First-principles data

crystal; case; theory; change in the cell's dipole moment on adsorption (positive if its positive end points outward) [e Å]; adsorption-induced work function change [eV]; adsorption-energy ZPE correction [eV]; ΔS_ads^harm at 250 °C, 1 bar [J/(mol K)]
bare TiN(100); "H2 adsorbed on a full inhibitor layer of octylphosphonic acid (bound by OctPO3H2 → PC8H18O3* + ½ H2; 5.0 per nm²), 1.78 nm² cell"; r2SCAN+rVV10; 0.01; -0.01; 0.14; -112